Simulation summary

compound	symmetry	case	method	E_vac − EF [eV]
Y3AgAu2In3	P-62m	(10-10) surface, ending in half a plane of YAgIn over In	DFT-r2SCAN	3.93
copper nickel chromium selenide (CuNiCr4Se8)	F-43m, no. 216	(110) slab, outermost layer Cr2Se4, subsurface CuNiCr2Se4	DFT-r2SCAN	5.58
PtSrSbO6	P312, no. 149	(10-11) slab, outermost layer O, subsurface O and Pt	DFT-r2SCAN	5.92
La3Ni4Ga2 intermetallic	C2/m, no. 12	(100) slab, outermost layer Ni, subsurface La	DFT-r2SCAN	2.92
TbNiGa intermetallic	Pnma, no. 62	(101) slab, outermost layer Tb, subsurface TbNi	DFT-r2SCAN	2.99
MoNiP	P-62m	(11-21) surface, ending in NiP over Mo	DFT-r2SCAN	4.68
DyPd2Si2	I4/mmm	(101) surface, ending in half a plane of Dy over Pd	DFT-r2SCAN	3.48
G-phase Co16Hf6Si7	-	(100) slab, outermost layer 4 Co, subsurface Hf4Si3	DFT-r2SCAN	4.07